Computed values

hybrid DFT (HSE06) predicts that Ca6Pd5RhF24 (space group #2) has a net magnetic moment μ of 0.00 μB per atom.
r²SCAN+rVV10 gives ZnTe (space group #204) a net magnetic moment μ of 0.00 μB per atom.
DFT (r2SCAN) predicts that SrTiNb2N5 (space group #6) (remark: the magnetic order is undecided) has a net magnetic moment μ of 0.06 μB per atom.
r²SCAN+rVV10 predicts that NiSi2Se5F (space group #65) has a net magnetic moment μ of 0.00 μB per atom.
r²SCAN+rVV10 predicts that Sn3O2 (space group #129) has a net magnetic moment μ of 0.00 μB per atom.
DFT (r2SCAN) predicts that MgGeO3 (space group #11) has a net magnetic moment μ of 0.00 μB per atom.
DFT (r2SCAN) gives TbTiVN4 (space group #19) (remark: 4f moments left out) a net magnetic moment μ of 0.00 μB per atom.
r²SCAN+rVV10 gives TlTiF5 (space group #62) a net magnetic moment μ of 0.00 μB per atom.
r²SCAN+rVV10 predicts that NiAuO2(NO3) (space group #5) (remark: the magnetic order is undecided) has a net magnetic moment μ of 0.08 μB per atom.
DFT (r2SCAN) predicts that CaZnSn2 (space group Cmc21) has a net magnetic moment μ of 0.00 μB per atom.
r²SCAN+rVV10 predicts that BaIn2Ge2As2 (space group #63) has a net magnetic moment μ of 0.00 μB per atom.
DFT (r2SCAN) gives TiCr2Ir3 (space group #12) a net magnetic moment μ of 0.00 μB per atom.
DFT (r2SCAN) predicts that LaHf4Mo2 (space group #12) has a net magnetic moment μ of 0.00 μB per atom.
DFT (r2SCAN) gives WRe2OsC2 (space group #156) a net magnetic moment μ of 0.00 μB per atom.
r²SCAN+U+rVV10 gives Cs2NaLuAl2V8Si14O46 (space group #3) a net magnetic moment μ of 0.00 μB per atom.
DFT (r2SCAN) predicts that Ba2RuO6 (space group #225) has a net magnetic moment μ of 0.00 μB per atom.